Simulation summary

We ran DFT (PBEsol) on trigonal Sn₅Ge₁₀Pb (P3m1, trigonal) (+1% (0001) biaxial strain) (remark: doubtful) and found that its total energy per atom referenced to zero strain is 1.842 meV per atom. We ran rev-vdW-DF2 on orthorhombic ReVMo₂Te₈ (Imm2, orthorhombic) (+2% (010) biaxial strain) (remark: doubtful: two programs disagree under rev-vdW-DF2) and found that its total energy per atom referenced to zero strain is 8.820 meV per atom. When cubic CoMn (Pm3̄m, cubic) (ε_[001] = +1.5%, uniaxial) is calculated with MEAM (force field), the total energy per atom referenced to zero strain is 0.020 meV per atom and the axial stress under uniaxial loading (tensile positive) is -0.010 GPa. When monoclinic C₆H₆N₂O₄S (Cc, monoclinic) (+2.25% [001]/[010] shear strain) is calculated with MACE-MPA-0+D3(BJ) (machine-learned potential) (remark: doubtful: it relaxed to a cell whose proportions differ from the given one's by over 8%), the total energy per atom referenced to zero strain is 0.075 meV per atom and the shear component of the stress tensor is 0.090 GPa. We ran DFT (PBEsol) on orthorhombic VTlF₈ (Amm2, orthorhombic) (ε_[001] = +1%, uniaxial) and found that its total energy per atom referenced to zero strain is 0.031 meV per atom and its axial stress under uniaxial loading (tensile positive) is 0.256 GPa. When CsCuAs (C2/m) (-0.5% biaxial strain in the (100) plane) is calculated with r2SCAN+D3(BJ) (remark: doubtful: the k-mesh, or the interpolation on it, may be too coarse), the total energy per atom referenced to zero strain is 0.369 meV per atom and the mean in-plane stress (negative in compression) is -0.291 GPa. We ran PET-OMat-S (machine-learned potential) on hexagonal ZnAu₅ (P6̄2m, hexagonal) (uniaxial strain ∥ [0001]: -1.5%, transverse dimensions constant) and found that its total energy per atom referenced to zero strain is 2.194 meV per atom and its axial stress under uniaxial loading (tensile positive) is -2.699 GPa. When monoclinic Ag₃ScAs₂O₈ (C2/m, monoclinic) (+1.6% (100) biaxial strain) is calculated with DFT (PBEsol), the total energy per atom referenced to zero strain is 2.125 meV per atom and the mean in-plane stress (negative in compression) is 1.802 GPa. We ran r2SCAN+rVV10 on monoclinic BiAs₂InSe₂Te₄ (Pm, monoclinic) (-1.5% (001) biaxial strain) and found that its total energy per atom referenced to zero strain is 3.321 meV per atom and its mean in-plane stress (negative in compression) is -1.189 GPa. When monoclinic ordered Ge₀.₇₅Si₀.₂₅ (C2/m, monoclinic) (ε_[100] = +0.5%, uniaxial) is calculated with Tersoff (force field), the total energy per atom referenced to zero strain is 0.270 meV per atom and the axial stress under uniaxial loading (tensile positive) is 0.784 GPa. We ran MACE-MPA-0+D3(BJ) (machine-learned potential) on In7GaP5Sb3 (R3m) (+1.5% biaxial strain in the (0001) plane) and found that its total energy per atom referenced to zero strain is 4.136 meV per atom and its mean in-plane stress (negative in compression) is 1.545 GPa. We ran MACE-MPA-0 (machine-learned potential) on tetragonal Pt₆CrV (P4/mmm, tetragonal) (-0.75% (001) biaxial strain) and found that its total energy per atom referenced to zero strain is 1.898 meV per atom and its mean in-plane stress (negative in compression) is -2.735 GPa. We ran MACE-MPA-0 (machine-learned potential) on tetragonal Sc₂BC₂ (I4/mmm, tetragonal) (+0.75% (001) biaxial strain) and found that its total energy per atom referenced to zero strain is 1.573 meV per atom and its mean in-plane stress (negative in compression) is 2.824 GPa. When GeSi2 (P-3m1) (-1.2% biaxial strain in the (0001) plane) is calculated with Tersoff (force field), the total energy per atom referenced to zero strain is 3.911 meV per atom and the mean in-plane stress (negative in compression) is -2.540 GPa. When La5Y3Sb8 (R-3m) (+0.75% biaxial strain in the (0001) plane) is calculated with PET-OMAD-S (machine-learned potential), the total energy per atom referenced to zero strain is 0.451 meV per atom and the mean in-plane stress (negative in compression) is 0.270 GPa. We ran WC on orthorhombic SnZrPb₂O₆ (Pmm2, orthorhombic) (-1% (001) biaxial strain) and found that its total energy per atom referenced to zero strain is 2.478 meV per atom and its mean in-plane stress (negative in compression) is -2.830 GPa. When tetragonal ZnCa₄O₅ (I4, tetragonal) (+1.5% equibiaxial strain in (001), other strain components zero) is calculated with r2SCAN meta-GGA, the total energy per atom referenced to zero strain is 4.966 meV per atom and the mean in-plane stress (negative in compression) is 4.206 GPa. When A15 Cr₃Si (+1% (001) biaxial strain) is calculated with MACE-MPA-0 (machine-learned potential), the total energy per atom referenced to zero strain is 3.441 meV per atom and the mean in-plane stress (negative in compression) is 4.764 GPa. When Ru₂Y₂O₇ pyrochlore (ε_[001] = -1%, uniaxial) is calculated with PET-OMat-S (machine-learned potential), the total energy per atom referenced to zero strain is 0.852 meV per atom and the axial stress under uniaxial loading (tensile positive) is -2.306 GPa. When CsUTiTe5 (Pmma) (+0.8% biaxial strain in the (001) plane) is calculated with SevenNet-l3i5 (machine-learned potential), the total energy per atom referenced to zero strain is 0.474 meV per atom and the mean in-plane stress (negative in compression) is 0.264 GPa. When orthorhombic AlCo₅IrMo (Amm2, orthorhombic) (-1.5% equibiaxial strain in (100), other strain components zero) is calculated with r2SCAN meta-GGA, the total energy per atom referenced to zero strain is 11.18 meV per atom and the mean in-plane stress (negative in compression) is -10.32 GPa. When AlTi₄N₃ MAX phase (+3% equibiaxial strain in (101̄0), other strain components zero) is calculated with MACE-MPA-0 (machine-learned potential), the total energy per atom referenced to zero strain is 29.64 meV per atom and the mean in-plane stress (negative in compression) is 12.68 GPa. We ran rev-vdW-DF2 on monoclinic ordered Hf₀.₅Zr₀.₅SnS₄ (P2/m, monoclinic) (+6.75% [100]/[010] shear strain) and found that its total energy per atom referenced to zero strain is 12.04 meV per atom and its shear component of the stress tensor is 2.501 GPa. We ran SevenNet-0 (machine-learned potential) on epsilon-SnCu₃ (Pmmn, orthorhombic) (+3.6% [100]/[010] shear strain) and found that its total energy per atom referenced to zero strain is 1.470 meV per atom and its shear component of the stress tensor is 0.901 GPa. We ran DFT (PBEsol) on trigonal ZnCd₂S₂Te (P3m1, trigonal) (uniaxial strain ∥ [11̄00]: +1.5%, transverse dimensions constant) and found that its total energy per atom referenced to zero strain is 1.013 meV per atom and its axial stress under uniaxial loading (tensile positive) is 1.115 GPa. When orthorhombic Ni₅CoFe₂ (Pmmm, orthorhombic) (ε_[001] = -2.4%, uniaxial) is calculated with MEAM (force field), the total energy per atom referenced to zero strain is 3.808 meV per atom and the axial stress under uniaxial loading (tensile positive) is -4.434 GPa. When Ba2La2Cu2Se3S3 (Pm) (+1.5% biaxial strain in the (001) plane) is calculated with PET-MAD-S 1.6+D3(BJ) (machine-learned potential), the total energy per atom referenced to zero strain is 3.741 meV per atom and the mean in-plane stress (negative in compression) is 1.426 GPa. We ran MEAM (force field) on Co9Cu5 (Amm2) (+3.6% biaxial strain in the (001) plane) and found that its total energy per atom referenced to zero strain is 20.80 meV per atom and its mean in-plane stress (negative in compression) is 8.468 GPa. When monoclinic ordered GaP₀.₅As₀.₅ (Cm, monoclinic) (+1% (010) biaxial strain) is calculated with DFT (PBEsol), the total energy per atom referenced to zero strain is 2.204 meV per atom and the mean in-plane stress (negative in compression) is 1.637 GPa. When BaCr2O5 (Pmmn) (+1.5% uniaxial strain along [001]) is calculated with r2SCAN meta-GGA, the total energy per atom referenced to zero strain is 0.409 meV per atom and the axial stress under uniaxial loading (tensile positive) is 0.647 GPa. When tetragonal ordered Si₀.₁₂₅Ge₀.₈₇₅ (P4̄m2, tetragonal) (ε_[001] = +3%, uniaxial) is calculated with GFN1-xTB (tight binding), the total energy per atom referenced to zero strain is 4.702 meV per atom and the axial stress under uniaxial loading (tensile positive) is 2.124 GPa. When orthorhombic In₆PAs₅ (C222, orthorhombic) (+2% (100) biaxial strain) is calculated with r2SCAN meta-GGA, the total energy per atom referenced to zero strain is 5.401 meV per atom and the mean in-plane stress (negative in compression) is 1.500 GPa.